{"formula": "SnGeBi4Te8", "sg": "Cm", "xc": "DFT-r2SCAN", "remark": "doubtful: the gap is so narrow that the bands may be inverted", "direction-averaged hole mass mh (harmonic mean) [m_e]": 0.444}